DFT results

TASK gives interstitial H near the interface of amorphous Hf0.5Zr0.5O2 on amorphous SiO2 (4.5 Å into the amorphous Hf0.5Zr0.5O2 from interface 1, bonded to 1 O at charge +2, bonded to 1 Hf + 1 Zr at charge -2) (remark: one site in one model; a metastable level in HSE06; the H stays a proton, with its electrons on the stack's own atoms; its depth differs with its charge; the same calculation in HSE06 missed its lab check) an ε(0/-1) − E$_{VBM}$, a-Hf$_{0.5}$Zr$_{0.5}$O$_{2}$ of 1.97 eV.